According to the study of adsorption in HSE06 (starting from r²SCAN's structures), the (0001) alpha-Ga2O3 surface (R-3c) (slab: large) has an adsorption energy of F by HSE06 of 1.64 eV.
At the the study of adsorption in HSE06 (starting from r²SCAN's structures) level, the (100) orthorhombic BaLaInO4 surface (Pca2_1) shows an adsorption energy of F by HSE06 of 0.43 eV.
According to the study of adsorption in HSE06 (starting from r²SCAN's structures), the (131) monoclinic SrCa5O6 surface (C2/m) has an adsorption energy of F by HSE06 of 1.108 eV.
According to the study of adsorption in HSE06 (starting from r²SCAN's structures), the (01-12) trigonal BaMgO2 surface (P3_121) has an adsorption energy of F by HSE06 of -1.104 eV.